First-principles data

compound  system  method  remark  energy of dissociation at 0 K [eV]
breakup of the free SH⁺ molecular ion into atomic sulfur and H⁺  -  ωB97M-V//ωB97X-D3(BJ)  not checked against measurements  6.74
gas-phase cleavage of the parent ion FeOCl⁺ into the fragment ion FeCl⁺ and atomic O  -  ωB97M-V//ωB97X-D3(BJ)  not checked against measurements; unsure, as CCSD(T) disagrees; the double hybrid and the other functionals disagree  1.75
gas-phase dissociation SiMe2Et⁻ → SiMe2⁻ + C2H5  -  ωB97M-V//ωB97X-D3(BJ)  not checked against measurements  3.04
gas-phase dissociation GaHMeCl⁺ → GaMeCl + H⁺  -  ωB97M-V//ωB97X-D3(BJ)  not checked against measurements  6.97
gas-phase dissociation BF3(py)⁺ (in loosely held pieces) → BF3⁺ + pyridine  py: pyridine  ωB97M-V//ωB97X-D3(BJ)  not checked against measurements  6.23
gas-phase C₂H₄ elimination from ZrCl₄(C₂H₄)⁻ yielding ZrCl₄⁻  -  ωB97M-V//ωB97X-D3(BJ)  not checked against measurements  0.59
the gas-phase dissociation Pt(MeCp)Me⁺ → Pt(MeCp) + CH3⁺  -  ωB97M-V//ωB97X-D3(BJ)  not checked against measurements  5.81
gas-phase dissociation RhMe(CO)⁻ → RhMe⁻ + CO  -  ωB97M-V//ωB97X-D3(BJ)  not checked against measurements  2.43